Simulation summary

- AlGa₄InSb₆ (Pm), neutral missing Ga atom (v_Ga) (site 3 of 4), 24-atom cell, from the pure elements: hybrid DFT (HSE06) (remark: doubtful: it includes the strain energy of another functional's geometry) defect formation enthalpy ΔHf 2.98 eV
- CdS₅TeZn₅ (P3m1), neutral missing S atom (v_S) (site 5 of 5), 36-atom cell, from the pure elements: DFT (PBEsol) defect formation enthalpy ΔHf 3.74 eV
- Ge₂RhSiSr (I4mm), neutral missing Ge atom (v_Ge), 25-atom cell, from the pure elements: MACE-MPA-0 (machine-learned potential) defect formation enthalpy ΔHf 1.34 eV
- Al₂BrClTe₂ (Cm), neutral interstitial Br (Brᵢ), 36-atom cell, from the pure elements: r2SCAN+D3(BJ) (remark: doubtful) defect formation enthalpy ΔHf 0.43 eV
- Ti2TaNbC4 (I4/mmm), neutral Ti vacancy, 32-atom cell, from the pure elements: hybrid DFT (HSE06) (remark: doubtful: it includes the strain energy of another functional's geometry) defect formation enthalpy ΔHf 6.97 eV
- Cd₃HgS₄ (P1), neutral missing Cd atom (v_Cd) (site 6 of 6), 32-atom cell, from the pure elements: DFT (PBEsol) defect formation enthalpy ΔHf 3.87 eV
- YbIn (Pm-3m), neutral He interstitial, 32-atom cell, from the pure elements: DFT (r2SCAN) defect formation enthalpy ΔHf 1.69 eV
- BiLaY (P4/nmm), neutral missing Y atom (v_Y), 24-atom cell, from the pure elements: DFT (PBEsol) defect formation enthalpy ΔHf 0.84 eV
- InSbTe₂ (P4/mmm), neutral missing Sb atom (v_Sb), 32-atom cell, from the pure elements: r2SCAN+SOC (remark: doubtful: it includes the strain energy of another functional's geometry) defect formation enthalpy ΔHf -0.40 eV
- As₂CdLa₂O₂Zn (P4̄m2), neutral interstitial F (Fᵢ), 32-atom cell, from the pure elements: hybrid DFT (HSE06) (remark: doubtful: it includes the strain energy of another functional's geometry) defect formation enthalpy ΔHf -2.07 eV
- InTi₅ (P6̄2m), neutral missing Ti atom (v_Ti) (next to 2 In and 10 Ti), 36-atom cell, In-rich: DFT-LDA (remark: doubtful: it includes the strain energy of another functional's geometry) defect formation enthalpy ΔHf 2.02 eV
- Mo4P3As5 (Cm), neutral P-on-Mo antisite (next to 5 As and 3 P), 36-atom cell, from the pure elements: DFT (r2SCAN) defect formation enthalpy ΔHf 3.05 eV